First-principles data

hexagonal As2Ru3SeZr3 (space group P-62m, #189) was studied in DFT-r2SCAN, where its E_f equals -0.9 eV atom⁻¹.
Within DFT-r2SCAN, Pt2AuH (space group P3m1) is found to have an E_f of 0.1 eV atom⁻¹.